Calculated properties

AuRbK3Br2Cl [Pm] by rVV10 (remark: doubtful: it includes the strain energy of another functional's geometry) -> formation energy from the elements -1.60 eV per atom
Mo2VSe5Te [Cm] by r2SCAN+D3(BJ) -> formation energy from the elements -0.68 eV per atom
ordered KInAs0.5P0.5 [P-1] by HSE06 hybrid DFT -> formation energy from the elements -0.48 eV per atom
SnRu5Ti4 [P4/mmm] by DFT-LDA (remark: doubtful: it includes the strain energy of another functional's geometry) -> formation energy from the elements -0.61 eV per atom
IrCo3La2 [R-3m] by HSE06 hybrid DFT -> formation energy from the elements 0.15 eV per atom
ordered Ga0.8Al0.2As [Imm2] by MACE-MPA-0 (machine-learned potential) -> formation energy from the elements -0.38 eV per atom
Pt2Pd7 [P-62m] by PET-OMAD-S (machine-learned potential) -> formation energy from the elements 0.04 eV per atom
Ta4Nb2MoWCo4 [Amm2] by DFT (PBEsol) -> formation energy from the elements -0.19 eV per atom